Bi₆Zn₃Fe₄O₂₄ (bismuth zinc iron oxide) in P1̄ by hybrid DFT (HSE06) -> calculated Eg^dir 1.07 eV, calculated band gap including spin-orbit coupling 1.03 eV
CeUH₂Cl₄ in P6̄m2 by r2SCAN+rVV10 -> energy above the hull (EAH) 37 meV/atom, E_coh 4.42 eV per atom, D_calc 5.00 g/cm3, DFT+SOC formation energy -1.870 eV per atom
LiTlScBr₅ (lithium thallium scandium bromide) in C2/c by r2SCAN+rVV10 -> mean Li Bader volume 3.9 Å^3, mean Tl Bader volume 32.8 Å^3, mean Sc Bader volume 10.4 Å^3, mean Br Bader volume 39.0 Å^3
RhPd₅Zn₆ intermetallic in Cmmm by DFT (r2SCAN) -> Rh 4d partial density of states at the Fermi level per eV per Rh atom 0.38, Pd 4d partial density of states at the Fermi level per eV per Pd atom 0.16, Zn 3d partial density of states at the Fermi level per eV per Zn atom 0.007
Sr₂PdAl₃ intermetallic in P6₃/mmc by DFT (r2SCAN) -> abs. cross section per particle volume (small sphere in water, 400–700 nm) 18 μm²/μm³, abs. cross section per particle volume (small sphere in water, 700–1350 nm) 7.1 μm²/μm³
Na₂In₂GeS₆ in Cc by r2SCAN+rVV10 shifted to the HSE06 gap -> long-wavelength refractive index 2.15, high-frequency dielectric constant 4.61, real refractive index (589 nm) 2.24, long-wavelength Δn 0.051, optical birefringence at 589 nm 0.062, Abbe's number 17
Lu₂MnO₂Se₂ in P4̄m2 by DFT (r2SCAN) -> principal component of the electric field gradient at the lutetium site 18.9 ×10²¹ V/m², asymmetry parameter η of the Lu EFG tensor 0.13, magnitude of the Lu quadrupole coupling constant 1594 MHz, max. NQR freq. (Lu) 341 MHz, principal component of the electric field gradient at the manganese site -2.02 ×10²¹ V/m², asymmetry parameter η of the Mn EFG tensor 0.00
Ti₃AuIn₂ intermetallic in P4/mmm by DFT (r2SCAN) -> nearest-neighbour Ti–Au distance 2.84 Å, nearest-neighbour In–In distance 2.97 Å, nearest-neighbour Ti–Ti distance 2.97 Å
DyHg3 in P63/mmc by DFT (r2SCAN) -> plasma energy 5.15 eV, rms electron group velocity at EF 7.31 ×10⁵ m/s, ρ0λ product 14.2 ×10⁻¹⁶ Ω m², ωp,min 4.93 eV, maximum Drude plasma frequency 5.26 eV, product of resistivity and electron mean free path along the most favourable axis 13.7 ×10⁻¹⁶ Ω m²
cubic Cu₃B₇O₁₃Cl by r2SCAN+U -> net spin moment 0.00 μ_B/atom
CaCu₂Ga intermetallic in P6₃/mmc by DFT (r2SCAN) -> Ca 3d partial density of states at the Fermi level per eV per Ca atom 0.28, Cu 3d partial density of states at the Fermi level per eV per Cu atom 0.097, Ga 4s partial density of states at the Fermi level per eV per Ga atom 0.035, Ga 4p partial density of states at the Fermi level per eV per Ga atom 0.61
ScV₂O₄ (scandium vanadium oxide) in I4₁/amd by r2SCAN+U -> lightness in the CIE L*a*b* color space 45, colour parameter a* 0.00, CIELAB b* -7, C*ab 7
Ti₂AgC (titanium silver carbide) in R3̄m by DFT (r2SCAN) -> rigidity modulus 74.3 GPa, modulus of elasticity 188 GPa, ν 0.26, D_calc 6.33 g/cm3, K 131 GPa, AU 1.2
SrMg₅Au₃ intermetallic in Cmcm by DFT (r2SCAN) -> abs. cross section per particle volume (small sphere in water, 400–700 nm) 22 μm²/μm³, abs. cross section per particle volume (small sphere in water, 700–1350 nm) 3.5 μm²/μm³
Ca₃Si₄ (calcium silicide) in Immm by DFT (r2SCAN) -> ε2^inter(3 eV) 14, ε2^inter(5 eV) 7.9
Sr₆AuZn intermetallic in I4/mmm by DFT (r2SCAN) -> number of electrons in occupied 5d states per Au atom 9.9, DOS-weighted average of E − EF over occupied Au 5d states -4.39 eV, number of electrons in occupied 3d states per Zn atom 10, DOS-weighted average of E − EF over occupied Zn 3d states -7.25 eV